elementary step *RuCl → *Ru + *Cl on Ru(0001) by rev-vdW-DF2 (remark: this method missed its lab check) -> activation energy from the adsorbed reactant 0.43 eV
elementary step MoO₂Cl₂* → MoO₂Cl* + Cl* on Zn-covered Mo(110) with 14.3 preadsorbed Zn atoms per nm², 1.12 nm² surface supercell by optB88-vdW//rev-vdW-DF2 (remark: the same calculation in rev-vdW-DF2 missed its lab check on clean surfaces' barriers) -> activation energy from the adsorbed reactant 0.17 eV, ETS relative to the gas-phase reactant -1.22 eV, change in transition-state energy from the clean surface, with both energies relative to the gas 3.26 eV